At the rVV10 level, Cu₂Se₃ (space group R3̄m) shows a formation energy per atom of 0.0 eV per atom. At the DFT-r2SCAN level, Pb₃SnCd₂S₆ (space group P3̄m1) shows a formation energy per atom of -0.6 eV per atom. At the DFT-r2SCAN level, Pb₂CdSnS₄ (space group R3̄m) shows a formation energy per atom of -0.6 eV per atom. At the RPA@r²SCAN level, Pb₂CdO₃ (space group I4/mmm) shows a formation energy per atom of -1.1 eV per atom. At the SevenNet-l3i5 (machine-learned potential) level, Y₄CGe₂ (space group I4/mmm) shows a formation energy per atom of -0.7 eV per atom. According to DFT-PBEsol, MgScIr₄ (space group F4̄3m) has a formation energy per atom of -0.5 eV per atom. At the DFT-PBEsol level, In2TiF6 (space group C2/m) shows a formation energy per atom of -2.6 eV per atom. At the DFT-r2SCAN level, ordered Cs₀.₅Rb₀.₅F₂ (space group I4₁/amd) shows a formation energy per atom of -1.9 eV per atom. At the DFT (LDA) level, ordered Si₀.₂₅Ge₀.₇₅ (space group P4̄m2) shows a formation energy per atom of 0.0 eV per atom. According to DFT-HSE06, ordered Pb₂CdSe₁.₅Te₁.₅ (space group Cm) has a formation energy per atom of -0.5 eV per atom. At the DFT-HSE06 level, ZrTeSe (space group P1) (P1 configuration, 54% heteroatomic pairs) (remark: doubtful: it includes the strain energy of another functional's geometry) shows a formation energy per atom of -1.1 eV per atom. According to TPSS, Ga₇P₄Sb₃ (space group R3m) (remark: doubtful: it includes the strain energy of another functional's geometry) has a formation energy per atom of -0.2 eV per atom. At the LAK level, Pb₂OSe (space group P4/nmm) (remark: doubtful: it includes the strain energy of another functional's geometry) shows a formation energy per atom of -0.9 eV per atom. At the r²SCAN+rVV10 level, PdPbBr₆ (space group R3̄m) shows a formation energy per atom of -0.8 eV per atom. At the rVV10 level, MoReS2Te2 (space group Cm) shows a formation energy per atom of -0.4 eV per atom. According to RPA@r²SCAN, ZrC₁₂ (space group Fm3̄m) has a formation energy per atom of 2.3 eV per atom. At the vdW-DF level, Cd₂Sn₃S₃Se₂ (space group R3̄m) (remark: doubtful: it includes the strain energy of another functional's geometry) shows a formation energy per atom of -0.6 eV per atom. According to PET-OMAD-S+D3(BJ) (machine-learned potential), HfZrTiS₃Se₃ (space group Cm) has a formation energy per atom of -1.4 eV per atom. According to DFT-HSE06, MgCoCu2B (space group P4/mmm) has a formation energy per atom of 0.2 eV per atom. According to DFT-PBEsol, Ti₆RuCu (space group I4/mmm) has a formation energy per atom of -0.2 eV per atom. According to DFT-HSE06, BaP₃ (space group P2₁/c) (remark: doubtful: it includes the strain energy of another functional's geometry) has a formation energy per atom of -0.8 eV per atom. At the DFT-r2SCAN level, UNiGa (space group P6̄2m) (remark: doubtful) shows a formation energy per atom of -0.4 eV per atom. According to DFT-r2SCAN, Mo3Zn (space group Pm-3n) has a formation energy per atom of 0.0 eV per atom. At the DFT-PBEsol level, AuZn (space group P21/m) shows a formation energy per atom of -0.2 eV per atom. Experiment gives AuZn (Pm-3m) a formation enthalpy of -0.239 eV/atom (298 K). According to DFT-PBEsol, Ca₄Sn₃O₁₀ (space group I4/mmm) has a formation energy per atom of -2.2 eV per atom. At the optB88-vdW level, InCo₄NiSe₈ (space group F4̄3m) (remark: doubtful: it includes the strain energy of another functional's geometry) shows a formation energy per atom of -0.3 eV per atom. According to DFT-PBEsol, ordered In₀.₅Ga₀.₅Sb₀.₇₅As₀.₂₅ (space group Pm) has a formation energy per atom of -0.1 eV per atom. At the RPA@r²SCAN level, Ta₃Ni (space group Pm3̄n) (remark: doubtful: it includes the strain energy of another functional's geometry) shows a formation energy per atom of 0.0 eV per atom. According to DFT (LDA), SrVF6 (space group Fm-3m) (remark: doubtful: it includes the strain energy of another functional's geometry) has a formation energy per atom of -3.4 eV per atom. According to SCAN, Li₂ZnGeS₄ (space group Pmn2₁) (remark: doubtful: it includes the strain energy of another functional's geometry) has a formation energy per atom of -1.1 eV per atom. According to DFT-r2SCAN, ordered Hf₀.₂₅Zr₀.₇₅P (space group P3m1) has a formation energy per atom of -1.5 eV per atom. At the AM05 level, LaFeAl₂O₆ (space group P4/mmm) (remark: not the ground state; doubtful: it includes the strain energy of another functional's geometry) shows a formation energy per atom of -2.5 eV per atom.